First-principles data

compound & symmetry & case & method & remark & result \\
\hline
CHf₂N₄(101̄1) surface & P3̄m1, no. 164 & d_slab = 14.2 Å & r2SCAN meta-GGA & - & electron affinity 2.8 eV \\
PdS₈Ti₄ & I4̄m2, no. 119 & neutral palladium-on-titanium antisite defect, 26 atoms per supercell, pure elements as reference & DFT (PBEsol) & - & formation energy 3.3 eV \\
Pb4MgSeS4 & I4/m & - & PET-MAD-S 1.6 (machine-learned potential) & - & polycrystalline shear modulus in the Voigt-Reuss-Hill approximation 22.17 GPa; polycrystalline Young's modulus (Hill) 57.67 GPa; highest zone-center phonon frequency of the computed cell 229.5 1/cm; enthalpy of mixing ΔH_mix from the I4 end members Pb₄MgS₅ and Pb₄MgSe₅ 2.291 meV per atom; Voigt-Reuss-Hill Poisson ratio ν_VRH 0.301; longitudinal wave velocity of the polycrystalline aggregate 3.369 km s⁻¹ \\
CaNbO₃ & R3c, no. 161 & substitutional silver impurity at the calcium site, substituted fraction x = 1/6 & HSE06 hybrid DFT & - & electronic DOS in a window of about ±0.4 eV centered on the Fermi energy 0.236 states/eV per atom \\
Al₃FeNi₄ & Cmmm, no. 65 & - & r2SCAN meta-GGA & not the ground state & total magnetic moment per atom 0.5 μ_B/atom \\
O₂RbYb & R3̄m, no. 166 & substitutional nitrogen impurity at the oxygen site, substituted fraction x = 1/14 & MVS & - & electronic DOS in a window of about ±0.4 eV centered on the Fermi energy 0.293 states/eV per atom \\
W5S7Se3 & - & Sb substituting for S (site 3 of 7) in a sheet, 1 in 14 & HSE06 hybrid DFT & - & IP 5.6 eV \\
Au₂InSb & P4/mmm, no. 123 & - & MS-B86bl & doubtful: it includes the strain energy of another functional's geometry & E_f -0.1 eV/atom \\
O₆Ra₂TaTl(110) surface & Fm3̄m, no. 225 & d_slab = 12.0 Å & r2SCAN meta-GGA & doubtful: the cell isn't fully relaxed & IP 5.7 eV \\
MoRu6Al5 & Immm & - & DFT (PBEsol) & without LO-TO splitting & highest optical phonon frequency at Γ 357 1/cm \\
BaGaP2O8 & C2/m & - & DFT (PBEsol) & doubtful: the average over energy may be far from the value at the Fermi level itself, and can even change the other way & electronic DOS in a window of about ±0.4 eV centered on the Fermi energy 0.680 states/eV per atom \\
HgF2 & Fm-3m & (110) surface, 21.5 Å film & BEEF-vdW & - & electron affinity 6.5 eV \\
Cd₄Gd₃LaPd₈ & Pm3̄m, no. 221 & - & DFT (PBEsol) & - & atomic volume 19 Å³ per atom \\
AlCHf₃N & P3̄m1, no. 164 & substitutional boron impurity at the carbon site, substituted fraction x = 1/8 & r2SCAN meta-GGA & - & substitutional energy 1.4 eV \\
AlCr₃Nb₂ & R3̄m, no. 166 & substitutional indium impurity at the aluminum site, substituted fraction x = 1/4 & HSE06 hybrid DFT & - & electronic DOS in a window of about ±0.4 eV centered on the Fermi energy 0.440 states/eV per atom \\
CaF₁₂Sb₂ & C2, no. 5 & - & rVV10 & - & electron band mass 0.85 m₀ \\
CaBe2Ge2-type Pd₂Sb₂Sr(100) surface & - & d_slab = 13.9 Å & DFT (PBEsol) & - & E_surf 0.8 J/m^2 \\
Ca₂S₄Sn(100) surface & Pbam, no. 55 & d_slab = 10.6 Å & HSE06 hybrid DFT & - & electron affinity 4.4 eV \\
C₅Si₇ & Pm, no. 6 & - & HISS & - & electronic DOS in a window of about ±0.4 eV centered on the Fermi energy 0.113 states/eV per atom \\
stannite Cu₂GeS₄Zn & I4̄2m, no. 121 & substitutional tungsten impurity at the zinc site, substituted fraction x = 1/4 & r2SCAN meta-GGA & - & a-axis length 5.342 Å; lattice parameter c 10.58 Å; mean dopant-site bond length (CN = 4) 2.274 Å; relative change in volume per atom 1.908 % \\
Cr₃NbNiTa & P2/m, no. 10 & - & DFT (PBEsol) & - & electronic DOS in a window of about ±0.4 eV centered on the Fermi energy 1.203 states/eV per atom \\
CdZn6O7 & C2 & N substituting for O (site 1 of 4), 14.3% N & DFT-LDA & - & net spin magnetisation per cell 0.994 μB; maximum local spin moment 0.369 μB \\
Al₄PSb₃ & P4̄3m, no. 215 & substitutional silicon impurity at the antimony site, x_Si = 16.7% & HSE06 hybrid DFT & - & calculated widest gap in the density of states around E_F 1.114 eV; calculated energy separation between the highest filled and lowest empty states 0.000 eV \\
Cs₂K₂O₄Os(010) surface & C2/m, no. 12 & d_slab = 12.8 Å & r2SCAN+D3(BJ) & - & maximum local spin moment 0.934 μB \\
Ba₆Ni₂O₇Si & P1, no. 1 & two solute atoms far from each other & r2SCAN0 & - & calculated widest gap in the density of states around E_F 2.213 eV; calculated energy separation between the highest filled and lowest empty states 2.213 eV; net spin magnetisation per cell 6 μB; maximum local spin moment 1.624 μB \\
BaBS3 & P1 & neutral B vacancy (site 2 of 2), 30-atom cell, from the pure elements & r2SCAN meta-GGA & - & formation energy 2.9 eV \\
Ru4Si3Ge & R3 & - & PBE0 & - & calculated E_gap 1.3 eV \\
Cd₄SeTe₄Zn & I4̄m2, no. 119 & - & PET-MAD-S 1.6+D3(BJ) (machine-learned potential) & - & softest optical mode frequency at q = 0 (negative if unstable) 29.22 1/cm \\
Mg₂Pd₄Sn₃(001) surface & C2/m, no. 12 & d_slab = 9.1 Å & SCAN+rVV10 & - & electronic DOS in a window of about ±0.2 eV centered on the Fermi energy 0.650 states/eV per atom \\
Hf₆MnZn₅ & Immm, no. 71 & - & HSE06 hybrid DFT & doubtful: it includes the strain energy of another functional's geometry & E_f -0.1 eV/atom \\
As₂KORbSc₂ & I4mm, no. 107 & - & DFT (PBEsol) & - & E_f -1.5 eV/atom \\
NbO₄Sc(110) surface & C2/m, no. 12 & d_slab = 3.7 Å & MS-B86bl & - & IP 6.9 eV \\